## rhombohedral NaO6Pb2Sc (R3), biaxial ε∥ = +0.5%, (10-10) plane
HSE12s results
computed energy gap: 2.1 eV

## rhombohedral CdPb2SnTe4 (R3m)
PBE0+SOC results
computed energy gap: 0.8 eV

## tetragonal AgB2CuS4 (I-4), biaxial ε∥ = +1.2%, (100) plane
r2SCANh results
computed energy gap: 2.8 eV

## PdGeTe4 (P2/m)
vdW-DF-cx results
computed energy gap: 0.0 eV